Calculated properties

At the SCAN+rVV10 level, IrSF (P3m1) shows an orientationally averaged effective hole mass (harmonic average) of 0.987 m_e.
At the DFT (LDA) level, CaMnAl6 (P4/mmm) shows a magnetic moment of 0.26 μB per atom.
According to HSE12s, Mg2PbCl6 (P-31m) ([1-100]–[11-20] shear strain: +2.25%) has a theoretical direct gap Eg,dir of 5.282 eV and a median ħω of optical transitions of 10.39 eV.
At the hybrid DFT (HSE06) level, AlCuPt2 (Pmmm) shows an E_f of -0.84 eV per atom.
According to HSE06+BSE, ZrMo2O8 (zirconium(IV) molybdate) (C2/m) (uniaxial strain ε = +0.8% along [001]) has an electron–hole binding energy of the lowest direct excitonic state of 0.887 eV, an energy of the lowest optically active exciton of 3.635 eV and a refractive index at 589 nm including excitonic effects of 2.249.
At the DFT (r2SCAN) level, SrCa2Ga4O9 (R32) (on the lattice of SrCa2In4O9) (remark: doubtful) shows an orientationally averaged effective hole mass (harmonic average) of 2.116 m_e.
At the PET-OMat-S (machine-learned potential) level, Al4CuNi (C2/m) shows a bulk modulus of 108 GPa.
At the PBE0 level, AlGaBSb3 (Cm) shows a theoretical band-gap energy of 1.24 eV.